Crystal & Symmetry & Case & Functional & Remark & Result \\
\hline
TaCo$_2$ intermetallic & Fd-3m & -4.5% axial strain in the [111] direction & r2SCAN & - & net magnetization 0.91 μB per atom \\
Br$_2$I$_2$Rb$_2$Sn & I4/mmm & - & HSE06 & - & electron effective mass 0.21 m_0 \\
pseudobrookite-type aluminium titanate & - & - & HSE06 & - & electron effective mass 2.41 m_0 \\
indium thallium chloride InTlCl$_6$ & R-3 & - & LDA & doubtful & harmonic mean of the directional hole effective masses 1.098 m_0 \\
Pd$_6$FeAl$_2$ intermetallic & Fmmm & - & LDA & doubtful: it includes the strain energy of another functional's geometry & E$_f$ -0.52 eV/atom \\
cesium gold hydride Cs$_4$AuH$_3$ & Fmmm & Fmm2 ordering & PBEsol+D3 & doubtful & harmonic mean of the directional hole effective masses 0.846 m_0 \\
Fe$_3$O$_8$SbZn$_2$ & R-3m & - & optPBE-vdW & - & calculated VBM–CBM gap 0.00 eV \\
PtCo$_4$Ni$_3$ intermetallic & Pmm2 & - & r2SCAN & - & net magnetization 1.27 μB per atom \\
SrTiO$_3$ (STO) & I4/m & (001) biaxial strain, ε = -1% & PBEsol & - & harmonic mean of the directional hole effective masses 2.182 m_0; strain energy 1.115 meV atom⁻¹; average in-plane stress (tensile positive) -1.180 GPa \\
calcium rhodium palladium germanide CaRhPdGe$_2$ & I-4m2 & - & PET-OMat-S (machine-learned potential) & - & E$_f$ -0.72 eV/atom \\
UFe2Si2 & I4/mmm & - & PBEsol+SOC & - & net magnetization 0.02 μB per atom \\
AlBGa$_4$P$_6$ & P3m1 & - & HSE06 & - & electron effective mass 0.25 m_0 \\
Sn (tin) & Cmcm & (001) biaxial strain, ε = -3% & r2SCAN & - & d$_{max}$ from Sn to its first coordination shell 2.878 Å; ε$_{zz}$ (z normal to the (001) plane) 2.162 % \\
Co3NiAl2 & Cm & - & TM & - & D(E) averaged from about 0.2 eV below to about 0.2 eV above E$_F$ 0.893 states/eV per atom; spin polarization near the Fermi level -45.19 %; largest single-site spin moment (m$_{max}$) 1.299 μ_B \\
MnFe$_3$Co$_2$ intermetallic & Pm & - & r2SCAN & - & calculated VBM–CBM gap 0.00 eV \\
copper cadmium sulfide Cu$_2$CdS$_4$ & I4$_1$/a & - & r2SCAN & - & D(E) averaged from about 0.4 eV below to about 0.4 eV above E$_F$ 0.281 states/eV per atom \\
As$_3$Rh$_4$SbZr$_4$ & P-43m & -2.25% axial strain in the [001] direction & PBEsol & doubtful & electron effective mass 0.32 m_0 \\
BaLa5O8 & I-4 & - & r2SCAN+D4 & - & D(E) averaged from about 0.4 eV below to about 0.4 eV above E$_F$ 0.461 states/eV per atom \\
Al$_2$SSe$_2$ & I4$_1$md & - & BLYP & doubtful: it includes the strain energy of another functional's geometry & E$_f$ -1.06 eV/atom \\
Cd2Zn2Se3Te & C2 & +1% biaxial strain in the (001) plane & r2SCAN & - & harmonic mean of the directional hole effective masses 0.239 m_0; strain energy 1.078 meV atom⁻¹; average in-plane stress (tensile positive) 0.726 GPa \\
MgPtGa intermetallic & I4mm & - & PET-OMat-S (machine-learned potential) & - & E$_f$ -0.61 eV/atom \\
Cl$_2$HgO$_2$PbSr & Cm & using the BaPbHgO$_2$Cl$_2$ cell parameters & rSCAN & - & calculated lowest direct bandgap 3.356 eV \\
Rh3PtCu4 & P2/m & - & PBEsol+DMFT & - & long-time d-shell moment in the paramagnet (maximum over sites) 0.205 μ_B; largest unscreened (instantaneous) d-shell local moment 1.275 μ_B; quasiparticle mass enhancement 1/Z 1.168 \\
α-lithium antimonide & - & (0001) biaxial strain, ε = +1.2% & rSCAN & - & strain energy 1.329 meV atom⁻¹; average in-plane stress (tensile positive) 1.014 GPa \\